Simulation summary

intermetallic La₃Pt₂NiIn₃ in P6̄2m, (101̄0) facet, 6.6 Å thin film by r2SCAN => average nearest-neighbour interatomic distance 2.843 Å, film thickness measured between the outermost atomic centers 5.124 Å, min. internuclear distance 2.627 Å